Computed values

| formula | space group | system | theory | remark | result |
|---|---|---|---|---|---|
| ordered IrGe₀.₅Si₀.₅ | P2₁ | -0.75% equibiaxial strain in (001) | PET-MAD-S 1.6 (machine-learned potential) | - | volume 14 Å³ per atom |
| Zn₂CdMg₃Te₆ | P3m1 | - | PBEsol | - | hole mass (harmonic mean over directions) 0.331 m_e |
| Lu5Fe15C4 | P4/mmm | - | PBE | - | volume 12 Å³ per atom |
| SnRu₃YSi | P6̄m2 | +3.6% equibiaxial strain in (0001) | PBE | - | volume 19 Å³ per atom |
| CrTa₂C₂ | R3̄m | FM ordering | PBEsol | - | formation energy -0.3 eV per atom |
| Hg5Sn | R32 | - | r2SCAN | doubtful: it relaxed to a cell whose proportions differ from the given one's by over 8% | density of states within about 0.2 eV of the Fermi level 0.324 states/eV per atom |
| Sc2Pd3Al3 | P-4m2 | +0.75% biaxial strain in the (001) plane | LDA | - | density of states within about 0.2 eV of the Fermi level 0.758 states/eV per atom |
| Sn₂Al₂Ni₇ | P6̄m2 | - | PBEsol | - | density of states within about 0.4 eV of the Fermi level 0.600 states/eV per atom |